Task: estimate the GGA-PBEsol result for triclinic ordered ZnSi0.75Ge0.25N2 (space group P1, no. 1).
Answer: lowest optical phonon frequency at Γ (imaginary shown as negative) 136.7 1/cm, average high-frequency dielectric constant 5.371 and polarization-averaged long-wavelength refractive index 2.318

Task: estimate the rVV10+SOC result for L10 AuCu (-1% uniaxial strain along [110]).
Answer: lowest optical phonon frequency at Γ (imaginary shown as negative) 131.6 1/cm